{"formula": "rock salt zirconium nitride", "case": "compare: structure", "xc": "PBEsol against the same structure relaxed again", "E − E_ref (PBEsol, ref: lower-energy structure in the trial report) [meV/atom]": 3}